DFT results

We ran r2SCAN on Li2Mg2TlGaO6 [C2] ((001)-plane biaxial strain: -0.75%) and found that its longest center-to-vertex distance in the Li coordination polyhedron is 2.303 Å and its (001) out-of-plane strain is 0.345 %. When SrSn3Se4 [Pm-3m] is calculated with r2SCAN, the ΔH_f is -0.88 eV atom⁻¹. We ran r²SCAN+rVV10+SOC on TaNbP2 [Pmm2] (-1.5% biaxial strain in the (010) plane) and found that its volume per atom is 15.5 Å3/atom. We ran rev-vdW-DF2 on Ba2IrZnN [P4/mmm] (+1% uniaxial strain along [110]) and found that its volume per atom is 25.8 Å3/atom. We ran CHGNet 0.3.0 (machine-learned potential) on TaAu5 [C2/m] ((001)-plane biaxial strain: -1.5%) (remark: doubtful: it relaxed to a cell whose proportions differ from the given one's by over 8%) and found that its lowest q = 0 optical phonon frequency ν_opt (minus sign if imaginary) is 26.82 1/cm. When BeAg2TiO4 [I-42m] is calculated with PBEsol, the lowest q = 0 optical phonon frequency ν_opt (minus sign if imaginary) is -28.27 1/cm, the average electronic part of the relative permittivity is 5.526 and the directionally averaged long-wavelength refractive index is 2.351. When CdNbCu4 [F-43m] is calculated with r2SCAN, the average DOS within approximately ±0.2 eV of the Fermi level is 0.811 states/eV per atom. We ran SCAN on TaRuPtNi [Pmmm] (remark: doubtful: it includes the strain energy of another functional's geometry) and found that its ΔH_f is -0.57 eV atom⁻¹. When Pd2AuZn3 [P4/mmm] ((001)-plane biaxial strain: +1.5%) is calculated with r2SCAN, the volume per atom is 14.6 Å3/atom. We ran MS2 on ZnGa3N4 [P-43m] and found that its average DOS within approximately ±0.4 eV of the Fermi level is 0.451 states/eV per atom. When Zr4Si2CN [P-3m1] is calculated with MS0, the calculated band-gap energy is 0.00 eV. We ran PBEsol on CaC4O4 [I41/amd] and found that its static ε_r is 8.0.